r²SCAN+rVV10 predicts that RbPbTaS4 (rubidium lead tantalum sulfide) (space group #11) has a DOS effective mass m_d* of the conduction band of 3.8 m0, a conduction band effective density of states N_c at 300 K of 1.8e+20 per cm³, an energy separation to the next conduction band of 0.00 eV, a hole mass of 1.3 m0, a valence band DOS mass of 2.1 m0 and an effective density of states in the valence band at 300 K of 7.5e+19 per cm³.
r²SCAN+U gives GdCrVO6 (gadolinium chromium vanadium oxide) (space group #9) a DOS effective mass m_d* of the conduction band of 7.3 m0, a conduction band effective density of states N_c at 300 K of 4.9e+20 per cm³, a splitting between the lowest CB and the next like-spin CB of 0.00 eV, a ΔE from CBM to opposite-spin CBM of 0.85 eV, a hole mass of 8.5 m0 and a valence band DOS mass of 8.7 m0.
r2SCAN gives SrCa2V2O8 (strontium calcium vanadium oxide) (space group #148) a DOS effective mass m_d* of the conduction band of 11 m0, a conduction band effective density of states N_c at 300 K of 8.6e+20 per cm³, an energy separation to the next conduction band of 0.08 eV, a hole mass of 4.5 m0, a valence band DOS mass of 14 m0 and an effective density of states in the valence band at 300 K of 1.3e+21 per cm³.
r²SCAN+rVV10 predicts that Sr2ZnBiAs (space group Cmc21) has a DOS effective mass m_d* of the conduction band of 1.0 m0, a conduction band effective density of states N_c at 300 K of 2.7e+19 per cm³, an energy separation to the next conduction band of 0.68 eV, a hole mass of 0.18 m0, a valence band DOS mass of 0.27 m0 and an effective density of states in the valence band at 300 K of 3.5e+18 per cm³.
r2SCAN predicts that Ba3Y2H2O5 (space group #44) has a DOS effective mass m_d* of the conduction band of 4.4 m0, a conduction band effective density of states N_c at 300 K of 2.3e+20 per cm³, an energy separation to the next conduction band of 0.00 eV, a hole mass of 2.1 m0, a valence band DOS mass of 3.7 m0 and an effective density of states in the valence band at 300 K of 1.8e+20 per cm³.
r2SCAN predicts that Ag2RhV2S6 (silver rhodium vanadium sulfide) (space group #2) has a DOS effective mass m_d* of the conduction band of 6.4 m0, a conduction band effective density of states N_c at 300 K of 4.1e+20 per cm³, a splitting between the lowest CB and the next like-spin CB of 0.04 eV, a hole mass of 7.1 m0, a valence band DOS mass of 8.6 m0 and an effective density of states in the valence band at 300 K of 6.3e+20 per cm³.
r²SCAN+rVV10 predicts that Ag2HgGeTe2Se2 (space group #5) has a DOS effective mass m_d* of the conduction band of 0.10 m0, a conduction band effective density of states N_c at 300 K of 8.1e+17 per cm³, an energy separation to the next conduction band of 1.66 eV, a hole mass of 0.58 m0, a valence band DOS mass of 0.77 m0 and an effective density of states in the valence band at 300 K of 1.7e+19 per cm³.
r²SCAN+rVV10 gives BaCuBr4 (space group I-4m2) a DOS effective mass m_d* of the conduction band of 8.6 m0, a conduction band effective density of states N_c at 300 K of 6.3e+20 per cm³, a splitting between the lowest CB and the next like-spin CB of 2.61 eV, a hole mass of 2.2 m0, a valence band DOS mass of 5.4 m0 and an effective density of states in the valence band at 300 K of 3.2e+20 per cm³.
r²SCAN+rVV10 predicts that KLiCdSe2 (potassium lithium cadmium selenide) (space group #156) has a DOS effective mass m_d* of the conduction band of 0.20 m0, a conduction band effective density of states N_c at 300 K of 2.2e+18 per cm³, an energy separation to the next conduction band of 2.68 eV, a hole mass of 1.3 m0, a valence band DOS mass of 2.4 m0 and an effective density of states in the valence band at 300 K of 9.1e+19 per cm³.
r²SCAN+U gives Li2Co(PO4)F (space group Pnma) a DOS effective mass m_d* of the conduction band of 33 m0, a conduction band effective density of states N_c at 300 K of 4.8e+21 per cm³, a splitting between the lowest CB and the next like-spin CB of 0.00 eV, a hole mass of 4.3 m0, a valence band DOS mass of 4.1 m0 and an effective density of states in the valence band at 300 K of 2.1e+20 per cm³.
r2SCAN predicts that Li4PdSbO6 (space group #5) has a DOS effective mass m_d* of the conduction band of 4.9 m0, a conduction band effective density of states N_c at 300 K of 2.7e+20 per cm³, a splitting between the lowest CB and the next like-spin CB of 0.38 eV, a hole mass of 7.7 m0, a valence band DOS mass of 6.6 m0 and an effective density of states in the valence band at 300 K of 4.3e+20 per cm³.
r²SCAN+rVV10 predicts that C10H8N8Pt (space group #15) has a DOS effective mass m_d* of the conduction band of 18 m0, a conduction band effective density of states N_c at 300 K of 2e+21 per cm³, an energy separation to the next conduction band of 0.00 eV, a hole mass of 24 m0, a valence band DOS mass of 18 m0 and an effective density of states in the valence band at 300 K of 1.9e+21 per cm³.
r²SCAN+rVV10 predicts that C10H28Cl2N2O2S2 (space group #2) has a DOS effective mass m_d* of the conduction band of 3.0 m0, a conduction band effective density of states N_c at 300 K of 1.3e+20 per cm³, an energy separation to the next conduction band of 0.44 eV, a hole mass of 5.0 m0, a valence band DOS mass of 6.1 m0 and an effective density of states in the valence band at 300 K of 3.8e+20 per cm³.
r²SCAN+rVV10 predicts that RaSrTe2 (radium strontium telluride) (space group #166) has a DOS effective mass m_d* of the conduction band of 0.95 m0, a conduction band effective density of states N_c at 300 K of 2.3e+19 per cm³, an energy separation to the next conduction band of 2.13 eV, a hole mass of 0.75 m0, a valence band DOS mass of 0.93 m0 and an effective density of states in the valence band at 300 K of 2.2e+19 per cm³.
r²SCAN+rVV10 gives LiTlPb2Br6 (lithium thallium lead bromide) (space group #146) a DOS effective mass m_d* of the conduction band of 2.4 m0, a conduction band effective density of states N_c at 300 K of 9.4e+19 per cm³, an energy separation to the next conduction band of 0.04 eV, a hole mass of 1.0 m0, a valence band DOS mass of 0.93 m0 and an effective density of states in the valence band at 300 K of 2.3e+19 per cm³.
r2SCAN gives Li3BrCl2 (space group #43) a DOS effective mass m_d* of the conduction band of 0.48 m0, a conduction band effective density of states N_c at 300 K of 8.4e+18 per cm³, an energy separation to the next conduction band of 0.40 eV, a hole mass of 4.4 m0, a valence band DOS mass of 4.4 m0 and an effective density of states in the valence band at 300 K of 2.3e+20 per cm³.
r2SCAN gives TlTc(SO4)2 (space group #148) a DOS effective mass m_d* of the conduction band of 5.3 m0, a conduction band effective density of states N_c at 300 K of 3.1e+20 per cm³, a splitting between the lowest CB and the next like-spin CB of 0.25 eV, a ΔE from CBM to opposite-spin CBM of 1.27 eV, a hole mass of 9.5 m0 and a valence band DOS mass of 6.8 m0.
r2SCAN predicts that antifluorite Mg2C has a DOS effective mass m_d* of the conduction band of 0.60 m0, a conduction band effective density of states N_c at 300 K of 1.2e+19 per cm³, an energy separation to the next conduction band of 3.61 eV, a hole mass of 0.89 m0, a valence band DOS mass of 6.0 m0 and an effective density of states in the valence band at 300 K of 3.7e+20 per cm³.
r2SCAN predicts that Na2MnRh2Se6 (sodium manganese rhodium selenide) (space group #12) has a DOS effective mass m_d* of the conduction band of 3.2 m0, a conduction band effective density of states N_c at 300 K of 1.4e+20 per cm³, a splitting between the lowest CB and the next like-spin CB of 0.16 eV, a hole mass of 3.3 m0, a valence band DOS mass of 3.8 m0 and an effective density of states in the valence band at 300 K of 1.8e+20 per cm³.
r²SCAN+U predicts that Rb2MnV2O7 (rubidium manganese vanadium oxide) (space group #136) has a DOS effective mass m_d* of the conduction band of 19 m0, a conduction band effective density of states N_c at 300 K of 2.1e+21 per cm³, a splitting between the lowest CB and the next like-spin CB of 0.00 eV, a valence band DOS mass of 28 m0, an effective density of states in the valence band at 300 K of 3.7e+21 per cm³ and a VB1–VB2 splitting in the spin channel of the VBM of 0.00 eV.
r²SCAN+U predicts that BaCaMn2O5 (barium calcium manganese oxide) (space group #123) has a DOS effective mass m_d* of the conduction band of 2.5 m0, a conduction band effective density of states N_c at 300 K of 9.7e+19 per cm³, a splitting between the lowest CB and the next like-spin CB of 0.01 eV, a hole mass of 3.3 m0, a valence band DOS mass of 6.7 m0 and an effective density of states in the valence band at 300 K of 4.4e+20 per cm³.
r²SCAN+rVV10 gives C26H32Cl4N4O2Pt (space group #2) a DOS effective mass m_d* of the conduction band of 17 m0, a conduction band effective density of states N_c at 300 K of 1.7e+21 per cm³, an energy separation to the next conduction band of 0.24 eV, a hole mass of 14 m0, a valence band DOS mass of 8.9 m0 and an effective density of states in the valence band at 300 K of 6.7e+20 per cm³.
r2SCAN gives CaGa4S7 (calcium gallium sulfide) (space group #31) a DOS effective mass m_d* of the conduction band of 0.52 m0, a conduction band effective density of states N_c at 300 K of 9.4e+18 per cm³, an energy separation to the next conduction band of 0.19 eV, a hole mass of 1.9 m0, a valence band DOS mass of 4.8 m0 and an effective density of states in the valence band at 300 K of 2.7e+20 per cm³.
r²SCAN+rVV10 gives Cs2ZrI2Br4 (space group #139) a DOS effective mass m_d* of the conduction band of 4.6 m0, a conduction band effective density of states N_c at 300 K of 2.5e+20 per cm³, an energy separation to the next conduction band of 0.00 eV, a hole mass of 1.3 m0, a valence band DOS mass of 2.9 m0 and an effective density of states in the valence band at 300 K of 1.2e+20 per cm³.
r²SCAN+rVV10 gives K2CdUS4 (potassium cadmium uranium sulfide) (space group #10) a DOS effective mass m_d* of the conduction band of 3.4 m0, a conduction band effective density of states N_c at 300 K of 1.6e+20 per cm³, a splitting between the lowest CB and the next like-spin CB of 0.11 eV, a ΔE from CBM to opposite-spin CBM of 0.81 eV, a hole mass of 2.1 m0 and a valence band DOS mass of 4.1 m0.
r²SCAN+rVV10 gives C17H15NO3 (space group #2) a DOS effective mass m_d* of the conduction band of 4.3 m0, a conduction band effective density of states N_c at 300 K of 2.2e+20 per cm³, an energy separation to the next conduction band of 0.30 eV, a hole mass of 5.1 m0, a valence band DOS mass of 7.7 m0 and an effective density of states in the valence band at 300 K of 5.4e+20 per cm³.
r²SCAN+rVV10 gives Ag3OsF8 (silver osmium fluoride) (space group #3) a DOS effective mass m_d* of the conduction band of 20 m0, a conduction band effective density of states N_c at 300 K of 2.2e+21 per cm³, a splitting between the lowest CB and the next like-spin CB of 0.06 eV, a hole mass of 1.3 m0, a valence band DOS mass of 2.3 m0 and an effective density of states in the valence band at 300 K of 8.8e+19 per cm³.
r2SCAN gives Pb2YSbO6 (space group #12) a DOS effective mass m_d* of the conduction band of 0.41 m0, a conduction band effective density of states N_c at 300 K of 6.5e+18 per cm³, an energy separation to the next conduction band of 1.24 eV, a hole mass of 1.5 m0, a valence band DOS mass of 2.5 m0 and an effective density of states in the valence band at 300 K of 9.7e+19 per cm³.
r²SCAN+U predicts that W2O2(PO4)(P2O7) (space group #14) has a DOS effective mass m_d* of the conduction band of 11 m0, a conduction band effective density of states N_c at 300 K of 9.5e+20 per cm³, a splitting between the lowest CB and the next like-spin CB of 0.00 eV, a hole mass of 5.8 m0, a valence band DOS mass of 7.9 m0 and an effective density of states in the valence band at 300 K of 5.6e+20 per cm³.
r2SCAN predicts that Cu2MnSiSe4 (space group Pmn21) has a DOS effective mass m_d* of the conduction band of 0.57 m0, a conduction band effective density of states N_c at 300 K of 1.1e+19 per cm³, a splitting between the lowest CB and the next like-spin CB of 0.21 eV, a hole mass of 1.2 m0, a valence band DOS mass of 1.4 m0 and an effective density of states in the valence band at 300 K of 4.3e+19 per cm³.
r2SCAN predicts that Rb3MnH5 (space group I4/mcm) has a DOS effective mass m_d* of the conduction band of 3.4 m0, a conduction band effective density of states N_c at 300 K of 1.6e+20 per cm³, a splitting between the lowest CB and the next like-spin CB of 0.00 eV, a hole mass of 1.6 m0, a valence band DOS mass of 1.4 m0 and an effective density of states in the valence band at 300 K of 4.2e+19 per cm³.
r²SCAN+rVV10 predicts that Ca4BiSbO (space group I4mm) has a DOS effective mass m_d* of the conduction band of 0.33 m0, a conduction band effective density of states N_c at 300 K of 4.7e+18 per cm³, an energy separation to the next conduction band of 0.40 eV, a hole mass of 0.36 m0, a valence band DOS mass of 0.71 m0 and an effective density of states in the valence band at 300 K of 1.5e+19 per cm³.